First-principles data

Task: estimate the rev-vdW-DF2 result for the band of the Si-H stretch of SiH bonded to three Si (the higher in wavenumber of 2 such; one mode per cell) at the reacting site after the step Si-H* + Hf(MeCp)2Me(OMe) → Si-Hf(MeCp)2(OMe)* + CH4 on H-saturated Si(100)-2×1 (two H per dimer, one on each Si) (A_cell = 1.2 nm²) (remark: the product may have lower forms).
Answer: average length of the stretching bonds 1.498 Å

Task: estimate the DFT (PBEsol) result for the band of the antisymmetric Ta-O stretch of OH bonded to Ta (mixed with the bend of OH bonded to Ta; one mode per cell) at the reacting site before the step Ta-O-H* + HfCl4 → Ta-O-HfCl3* + HCl (earlier: TaCl5 binds at O-H and loses Cl as HCl, then H2O replaces the grafted group's Cl with OH, releasing HCl (four times)) on α-cristobalite SiO₂(101) slab bearing 4.9 single silanols (≡Si-OH) per square nanometer of surface (A_cell = 1.6 nm²).
Answer: average length of the stretching bonds 1.997 Å

Q: What does DFT (PBEsol) give for the band of the W-O stretch of OH bonded to Ga and W (one mode per cell) at the reacting site after the step O-WF5* + H2O → O-WF4(OH)* + HF (earlier: WF6 binds at O-H and loses F as HF) on a-InGaZnO₄ surface at a coverage of 6.9 OH/nm² (A_cell = 1.2 nm²) (remark: one small patch, and a learned potential made the glass; the product may have lower forms)?
A: The average length of the stretching bonds is 2.091 Å.

Q: What does r2SCAN+rVV10 give for the band of the antisymmetric N-H stretch of weakly hydrogen-bonded NH2 bonded to Hf and Si (one mode per cell) at the reacting site before the step N-HfCl2(NH2)* + NH3 → N-HfCl(NH2)2* + HCl (earlier: HfCl4 binds at N-H and loses Cl as HCl, then NH3 replaces the grafted group's Cl with NH2, releasing HCl) on β-Si₃N₄(0001) covered with NH₂ (6.0 nm⁻²) and NH (6.0 nm⁻²) (A_cell = 1.5 nm²)?
A: The average length of the stretching bonds is 1.012 Å, the Cartesian spring constant between the bonded atoms along the internuclear axis is 41.5 eV/Å² and the dHB(H···N) is 2.37 Å.